Computed values

Experiment gives unstrained Sb2Te3 (rhombohedral) a highest zone-centre phonon of 165 cm⁻¹ (A1g mode). Within LDA, diantimony tritelluride (Sb2Te3) (No. 109) (on the lattice of In2Te3) (remark: without LO-TO splitting) is found to have a top zone-centre optical mode of 145 cm^-1.

BaNiO2 (No. 63) (+1.2% shear strain between [001] and [010]) was studied in PBEsol, where its lowest ω_opt(Γ) (< 0 if imaginary) equals 22.03 cm^-1.

Within PBEsol, Rb2BeO2 (I4/mmm) is found to have an average volume per atom of 20.5 Å^3/atom.

Within r2SCAN, AlInP2 (Cm) is found to have an average volume per atom of 22.9 Å^3/atom.